Simulation summary

| formula | space group | system | experiment | method | remark | result |
|---|---|---|---|---|---|---|
| Y2ScAlO6 | R-3 | - | - | PBEsol | - | elastic Debye temperature θD 585.6 K |
| orthorhombic HfZn2O4(0 1 0) surface | Pbam | 9.6 Å film | - | HSE06 | - | valence band maximum below the vacuum level 6.9 eV |
| hexagonal PbSnMnZr6 | P-6 | - | - | optPBE-vdW | - | calculated band gap Eg 0.0 eV |
| cubic Cu3AsS4 | P-43m | V(S) (q = 0), 32-atom cell, from the pure elements | - | PBEsol | - | formation energy E_f 1.0 eV |
| KLi2F3 | I4/mmm | - | - | PBEsol | without LO-TO splitting | highest phonon wavenumber at q = 0 (without LO–TO splitting) 481 1/cm |
| trigonal Al2CrNb3C2 | P3m1 | Sn(Al) (15-fold site), 1 in 8 | - | rMS-RPBEl | - | electronic DOS in a window of about ±0.4 eV centered on the Fermi energy 0.504 states/eV per atom |
| rhombohedral Mo2W3Ta2 | R-3m | - | - | EAM (force field) | - | volume 16 Å³/atom |
| trigonal tantalum hemicarbide(10-10) surface | P-31m | 10.9 Å film | - | HSE06 | doubtful: it includes the strain energy of another functional's geometry | surface energy 3.6 J m⁻² |
| monoclinic ordered Cd0.4Zn0.6S | Cm | Sb(S) (next to 4 Zn), 1 in 15 | - | HSE06 | - | calculated energy gap between occupied and unoccupied states 0.000 eV |
| Au4Si | C2221 | (001) surface, 7.8 Å film | - | LDA | - | work function Φ 5.2 eV |
| orthorhombic AlCuPt2 | Pmmm | - | - | r²SCAN | - | a-axis lattice constant 2.840 Å; unit-cell edge length b 3.431 Å; c 5.643 Å |
| triclinic MnAs2F12 | P-1 | - | - | HSE06 | - | electron effective mass m* 0.78 mₑ |
| hexagonal SnZr4C2Sb | P-6m2 | - | - | PBEsol | - | elastic stiffness c33 245.7 GPa; elastic stiffness c44 104.4 GPa; Poisson's ratio (Voigt–Reuss–Hill average) 0.282; longitudinal sound speed in the polycrystalline material 5.640 km/s; vt (polycrystal) 3.105 km/s; elastic Debye temperature θD 396.5 K |
| orthorhombic SnCdSCl2 | Cmcm | - | SnCdSCl2 (orthorhombic): band gap 2.87 eV | HSE06 | - | calculated band gap Eg 3.3 eV |
| diyttrium carbide | - | (10-11)-oriented slab, about 9 Å thick, with Lu for the outermost Y | - | HSE06 | - | work function Φ 2.9 eV |
| tetragonal BiGaPt5 | P4/mmm | Ag(Bi), 1 in 4 | - | PET-OMat-S (machine-learned potential) | - | ΔE_sub 1.1 eV |
| ScCl | R-3m | sheet, 2 layers | - | vdW-DF-C09 | - | electronic DOS in a window of about ±0.2 eV centered on the Fermi energy 1.782 states/eV per atom |
| SnGeSi10 | P3m1 | - | - | HSE06 | - | calculated largest energy gap near the Fermi level 0.471 eV; calculated energy gap between occupied and unoccupied states 0.471 eV |
| cubic NiCoAs(1 1 0) surface | F-43m | 3.8 Å film | - | r²SCAN | - | surface energy 1.5 J m⁻² |
| Cs2ReFBr5 | I4mm | (100) surface, 3.7 Å film | - | HISS | not the ground state | valence band maximum below the vacuum level 7.0 eV |
| monoclinic CuAuPd3(0 0 1) surface | C2/c | 4.5 Å film | - | r²SCAN | - | work function Φ 5.2 eV |
| WMoS3Se | Imm2 | neutral S vacancy (site 3 of 3), 24-atom cell, from the pure elements | - | r2SCAN+D3(BJ) | - | formation energy E_f 3.5 eV |
| tetragonal Mo3Nb2Ta | P4/mmm | - | - | LDA | - | electronic DOS in a window of about ±0.2 eV centered on the Fermi energy 0.602 states/eV per atom |
| wurtzite-derived magnesium germanium nitride | - | Zn(Ge), 1 in 8 | - | TASK | - | M_tot per cell 1.996 Bohr magnetons; max. atomic spin moment ms 0.387 Bohr magnetons |
| tetragonal V5Se4(1 1 0) surface | I4/m | 19.5 Å film | - | r²SCAN | - | electronic DOS in a window of about ±0.2 eV centered on the Fermi energy 0.726 states/eV per atom |
| orthorhombic AuFr4Br3 | Cmmm | V(Au) (q = 0), 32-atom cell | - | PBEsol | - | M_tot per cell 1 Bohr magnetons; max. atomic spin moment ms 0.021 Bohr magnetons |
| triclinic MgSb2P2O10 | P1 | C(P) (site 1 of 2), 1 in 6 | - | r2SCAN+D3(BJ)-ATM | - | ΔE_sub 5.1 eV |
| ZnN6 | P1 | neutral Zn vacancy, 28-atom cell | - | r²SCAN | - | M_tot per cell 2 Bohr magnetons; max. atomic spin moment ms 0.160 Bohr magnetons |
| C15 Co2Nb | - | As(Co), 1 in 16 | - | r²SCAN | - | a-axis lattice constant 6.699 Å; mean distance between the dopant and its 6 nearest neighbours 2.383 Å; relative change in volume per atom 1.119 % |
| tetragonal SnRh2Ti | I4/mmm | Sn(Ti) (q = 0), 32-atom cell | - | r²SCAN | doubtful: the average over energy may be far from the value at the Fermi level itself, and can even change the other way | electronic DOS in a window of about ±0.4 eV centered on the Fermi energy 0.536 states/eV per atom |
| rhombohedral BeK4As2 | R-3m | Be(As) (q = 0), 49-atom cell, from the pure elements | - | SevenNet-l3i5 (machine-learned potential) | - | formation energy E_f 3.8 eV |
| monoclinic ZnMgSSe | Cm | Al(Zn) (site 1 of 3), 1 in 9 | - | r²SCAN | - | a-axis lattice constant 14.74 Å; unit-cell edge length b 4.063 Å; c 9.527 Å; mean distance between the dopant and its 4 nearest neighbours 2.389 Å; relative change in volume per atom 0.930 % |